r²SCAN+rVV10 predicts that ordered RhIn0.5Ga0.5 [No. 225] has a bulk modulus of 196 GPa. r2SCAN gives MnTiN2 [P-3m1] a bulk modulus of 221 GPa. r2SCAN predicts that Ba3(O2)4 [No. 47] has a bulk modulus of 39 GPa. r²SCAN+U predicts that KAg23Ni7InF48 [P1] has a bulk modulus of 72 GPa. r2SCAN predicts that zirconium titanium nitride (ZrTi35N42) [No. 1] has a bulk modulus of 239 GPa. r²SCAN+rVV10 gives barium lead telluride (BaPbTe2) [No. 166] a bulk modulus of 38 GPa. r²SCAN+rVV10 predicts that Zn3Ga6Al4Ge3P16 [No. 218] has a bulk modulus of 89 GPa. r2SCAN predicts that Li2SrGeS4 [No. 121] has a bulk modulus of 45 GPa. r2SCAN predicts that AlSiAs [No. 156] has a bulk modulus of 81 GPa. r2SCAN predicts that FeCo4Ni5 intermetallic [No. 65] has a bulk modulus of 212 GPa. r2SCAN gives bismuth iron chloride (BiFeCl4) [No. 12] a bulk modulus of 12 GPa. r2SCAN gives Sc4NiAu3Pb4 intermetallic [No. 186] a bulk modulus of 82 GPa. r²SCAN+rVV10 gives Ca3LaAsSe3 [No. 217] a bulk modulus of 57 GPa. r2SCAN predicts that barium gallium nitride (Ba3GaN3) [No. 63] has a bulk modulus of 57 GPa. r²SCAN+rVV10 predicts that ordered ZnSe0.125S0.875 [No. 6] has a bulk modulus of 79 GPa. r2SCAN gives Mo2CoGa3 [P4132] a bulk modulus of 199 GPa.